According to DFT-PBEsol, the (11-20) surface of ordered Mg0.5Cd0.5Se (P3m1) (6.5 Å slab) has a conduction band minimum below the vacuum level of 3.7 eV.
At the DFT-PBE level, the (010) surface of ordered Sb2Se0.5Te2.5 (C2/m) (4.2 Å slab) shows a conduction band minimum below the vacuum level of 3.6 eV.